Crystal  Space group  Functional  Heat of formation [eV per atom]
Sr2BiI (strontium bismuth iodide)  #141  r2SCAN+rVV10  -1.48
LuAu3O6  P-3m1  r2SCAN  -1.04